Calculated properties

monoclinic Li3Co2VO6 (lithium cobalt vanadium oxide) (space group C2)
functional: r²SCAN+U
formation enthalpy: -1.97 eV/atom

trigonal BiTeF (space group P3m1)
functional: HSE06
theoretical minimum vertical gap between the valence and conduction bands: 1.66 eV